DFT results

- BaSn2Bi in P4/mmm, tetragonal: r2SCAN+rVV10 density 7.76 g/cm³, energy above competing phases 125 meV/atom, cohesive energy 3.38 eV/atom, states at Fermi level 0.63 per eV per atom
- Li5ReO5 in C2/m, monoclinic: r²SCAN density 4.86 g/cm³, energy above competing phases 41 meV/atom, cohesive energy 4.71 eV/atom
- HfTi4N4 in I4/m, tetragonal: r²SCAN density 7.18 g/cm³, energy above competing phases 47 meV/atom, cohesive energy 6.68 eV/atom, states at Fermi level 0.48 per eV per atom
- cerium monosulfide in Fm-3m, cubic: r²SCAN density 5.84 g/cm³, energy above competing phases -193 meV/atom, cohesive energy 5.81 eV/atom, states at Fermi level 0.85 per eV per atom [lab value: density = 5.9 g/cm³ (cubic, 293 K), cohesive energy = 288.83 kcal/mol]
- KHg12 in Im-3, cubic: r²SCAN density 10.91 g/cm³, energy above competing phases 25 meV/atom, cohesive energy 0.57 eV/atom, states at Fermi level 0.35 per eV per atom
- NaNiIO6 in P312: r²SCAN density 4.62 g/cm³, energy above competing phases -7 meV/atom, cohesive energy 3.51 eV/atom
- BaCu(CO3)F2 in Pbcm, orthorhombic: r2SCAN+U+rVV10 density 5.08 g/cm³, energy above competing phases -36 meV/atom
- CsPt4O8 in R-3m, rhombohedral: HSE density 7.18 g/cm³, energy above competing phases 41 meV/atom
- Y4BS3 in Cmmm, orthorhombic: GGA-PBEsol density 4.77 g/cm³, energy above competing phases 28 meV/atom, states at Fermi level 0.31 per eV per atom
- Y2Mg3In3 in Pmmm, orthorhombic: r²SCAN density 5.12 g/cm³, energy above competing phases 24 meV/atom, cohesive energy 3.00 eV/atom, states at Fermi level 0.42 per eV per atom
- HfZr2N4 in Pnma: r²SCAN density 8.47 g/cm³, energy above competing phases 50 meV/atom, cohesive energy 7.05 eV/atom
- SrMgV(PO4)2 in P-1, triclinic: r2SCAN+U density 3.74 g/cm³, energy above competing phases 19 meV/atom
- CsAuCd2 in R3m, rhombohedral: vdW-DF3-opt2 density 6.89 g/cm³, energy above competing phases 17 meV/atom, states at Fermi level 0.43 per eV per atom
- gallium antimonide: r²SCAN density 5.51 g/cm³, energy above competing phases -232 meV/atom, cohesive energy 2.92 eV/atom [lab value: density = 5.61 g/cm³ (300 K), cohesive energy = 2.99 eV per atom (zincblende)]
- CuGeAsS in R3m, rhombohedral: r²SCAN density 5.04 g/cm³, energy above competing phases -18 meV/atom, cohesive energy 3.66 eV/atom
- alpha-Al4SiC4: vdW-DF-cx density 3.00 g/cm³, energy above competing phases 49 meV/atom [lab value: density = 3.03 g/cm³ (hexagonal)]
- KAlSb4 in Pnma, orthorhombic: r²SCAN density 4.53 g/cm³, energy above competing phases -32 meV/atom, cohesive energy 2.76 eV/atom
- Cu2MgGeTe3S in Cm, monoclinic: r2SCAN+rVV10 density 5.20 g/cm³, energy above competing phases 118 meV/atom, cohesive energy 3.47 eV/atom
- LiRhS2 in P-3m1, trigonal: r²SCAN density 4.60 g/cm³, energy above competing phases -13 meV/atom, cohesive energy 4.20 eV/atom
- Y3Ag3Al8 in Immm, orthorhombic: r²SCAN density 4.95 g/cm³, energy above competing phases 24 meV/atom, cohesive energy 3.96 eV/atom, states at Fermi level 0.30 per eV per atom
- LiGeSbSe3 in P3m1, trigonal: r2SCAN+rVV10 density 5.32 g/cm³, energy above competing phases 47 meV/atom, cohesive energy 3.29 eV/atom
- NaAuSn in Pnma, orthorhombic: r²SCAN density 8.03 g/cm³, energy above competing phases -36 meV/atom, cohesive energy 2.97 eV/atom, states at Fermi level 0.23 per eV per atom
- Y4GaTe3 in P2/c, monoclinic: r2SCAN+rVV10 density 5.89 g/cm³, energy above competing phases -3 meV/atom, cohesive energy 4.92 eV/atom, states at Fermi level 0.30 per eV per atom
- Ag2NiMnO4 in P2/c, monoclinic: r2SCAN+U density 6.93 g/cm³, energy above competing phases -63 meV/atom
- Zr5GeSb3 in P63/mcm: r²SCAN density 7.78 g/cm³, energy above competing phases -21 meV/atom, cohesive energy 5.33 eV/atom, states at Fermi level 0.49 per eV per atom
- arsenic(V) sulfide in P21/c, monoclinic: r²SCAN density 2.59 g/cm³, energy above competing phases 44 meV/atom, cohesive energy 3.01 eV/atom
- TiV6Cr in Pm-3, cubic: r²SCAN density 6.10 g/cm³, energy above competing phases 103 meV/atom, cohesive energy 4.43 eV/atom, states at Fermi level 0.67 per eV per atom
- Pt4Au5 in I4/mmm, tetragonal: r²SCAN density 19.80 g/cm³, energy above competing phases 56 meV/atom, cohesive energy 4.37 eV/atom, states at Fermi level 0.64 per eV per atom
- ScIrGe in Pnma, orthorhombic: r²SCAN density 10.30 g/cm³, energy above competing phases -68 meV/atom, cohesive energy 6.05 eV/atom, states at Fermi level 0.24 per eV per atom
- BiRu2O7 in I212121, orthorhombic: r²SCAN density 6.58 g/cm³, energy above competing phases 94 meV/atom, cohesive energy 4.46 eV/atom, states at Fermi level 0.17 per eV per atom
- KSn4Se8 in R-3m: r²SCAN density 4.38 g/cm³, energy above competing phases 12 meV/atom, cohesive energy 3.19 eV/atom, states at Fermi level 0.24 per eV per atom
- MgZn4O5 in Cmc21, orthorhombic: r²SCAN density 5.14 g/cm³, energy above competing phases 20 meV/atom, cohesive energy 4.06 eV/atom